Crystal & Method & Remark & Defect segregation energy, E_seg, from the CoSi₂ bulk to the boundary (negative for attraction) [eV] \\
\hline
diffusion of the pair of substitutional C and a vacancy on Si sites along the Σ11 (113)[1-10] symmetric tilt grain boundary in fluorite CoSi2 & PBEsol & not checked against measurements & -2.16 \\